crystal; space group; theory; remark; result
PtPdCoNi3; R3m, no. 160; r2SCAN meta-GGA; -; "density 12.13 g/cm³; mean distance to the nearest neighbour 2.455 Å; lattice constant a 4.728 Å; lattice constant c 11.38 Å; mean distance from Ni to its 6 nearest neighbours 2.355 Å; mean distance from Co to its 6 nearest neighbours 2.337 Å"
V5Fe2Ru; Cmmm, no. 65; r2SCAN meta-GGA; doubtful: the cells may be in different spin or electronic states, so their differences needn't come from the stated change; "density 7.554 g/cm³; mean distance to the nearest neighbour 2.538 Å; lattice constant a 5.960 Å; lattice constant b 8.295 Å; lattice constant c 4.156 Å; mean distance from Ru to its 8 nearest neighbours 2.561 Å"